{"formula": "BaScCo3", "sg": "P4/nmm", "xc": "r²SCAN", "maximum local magnetic moment [μ_B]": 1.95, "net magnetization [T]": 0.40, "modulus of the electron spin polarization P(EF) [%]": 57, "energy advantage of parallel spin alignment over the best alternative arrangement [meV per magnetic atom]": 13}
{"formula": "Mn2GeO4", "sg": "Pnma", "xc": "r2SCAN+U", "maximum local magnetic moment [μ_B]": 4.26, "net magnetization [T]": 0.00, "energy advantage of parallel spin alignment over the best alternative arrangement [meV per magnetic atom]": -21}
{"formula": "VCr2CoAs3", "sg": "C2/m", "xc": "r2SCAN+rVV10", "maximum local magnetic moment [μ_B]": 2.99, "net magnetization [T]": 0.54, "modulus of the electron spin polarization P(EF) [%]": 85}
{"formula": "TaNb3Mn8Sn4", "sg": "Pm-3m", "xc": "r²SCAN", "maximum local magnetic moment [μ_B]": 3.46, "net magnetization [T]": 0.96, "modulus of the electron spin polarization P(EF) [%]": 34, "energy advantage of parallel spin alignment over the best alternative arrangement [meV per magnetic atom]": 175}
{"formula": "LaCoHf2N4", "sg": "P-3m1", "xc": "r²SCAN", "remark": "the magnetic order is undecided", "maximum local magnetic moment [μ_B]": 1.94, "net magnetization [T]": 0.00, "modulus of the electron spin polarization P(EF) [%]": 0.00, "energy advantage of parallel spin alignment over the best alternative arrangement [meV per magnetic atom]": -2}
{"formula": "Mg3FeInN4", "sg": "P-42m", "xc": "r²SCAN", "maximum local magnetic moment [μ_B]": 3.32, "net magnetization [T]": 0.00, "energy advantage of parallel spin alignment over the best alternative arrangement [meV per magnetic atom]": -33}
{"formula": "FePtGe2", "sg": "Pmc2_1", "xc": "r²SCAN", "maximum local magnetic moment [μ_B]": 2.13, "net magnetization [T]": 0.00, "modulus of the electron spin polarization P(EF) [%]": 0.00, "energy advantage of parallel spin alignment over the best alternative arrangement [meV per magnetic atom]": -26}
{"formula": "K2Ba3Fe8Co2As10", "sg": "C2/m", "xc": "r²SCAN", "maximum local magnetic moment [μ_B]": 2.91, "net magnetization [T]": 0.00, "modulus of the electron spin polarization P(EF) [%]": 0.00}
{"formula": "Y2ZnNiSe5", "sg": "Cmc2_1", "xc": "r2SCAN+rVV10", "maximum local magnetic moment [μ_B]": 1.38, "net magnetization [T]": 0.00, "energy advantage of parallel spin alignment over the best alternative arrangement [meV per magnetic atom]": -19}
{"formula": "AgCo2O4", "sg": "Imma", "xc": "r2SCAN+U", "maximum local magnetic moment [μ_B]": 0.32, "net magnetization [T]": 0.16, "modulus of the electron spin polarization P(EF) [%]": 81, "energy advantage of parallel spin alignment over the best alternative arrangement [meV per magnetic atom]": 37}
{"formula": "Ca2Fe3RuSi4", "sg": "P1", "xc": "r²SCAN", "maximum local magnetic moment [μ_B]": 2.43, "net magnetization [T]": 0.00, "modulus of the electron spin polarization P(EF) [%]": 0.00}
{"formula": "Cr2Co3H6", "sg": "C2/m", "xc": "r²SCAN", "maximum local magnetic moment [μ_B]": 2.04, "net magnetization [T]": 0.00, "modulus of the electron spin polarization P(EF) [%]": 0.00, "energy advantage of parallel spin alignment over the best alternative arrangement [meV per magnetic atom]": -51}